r²SCAN predicts that CsK2Bi in Fm-3m has a volume of 42.5 Å³/atom.

PBEsol predicts that NaLuAs2O7 in C2 has an isotropic shear modulus μ (Hill approximation) of 35.65 GPa, an isotropic Young's modulus in the Voigt–Reuss–Hill (VRH) scheme of 93.48 GPa, a Poisson's ratio νH in the Hill approximation of 0.311, an aggregate compressional wave velocity VP of 5.122 km/s and a vt (polycrystal) of 2.682 km/s.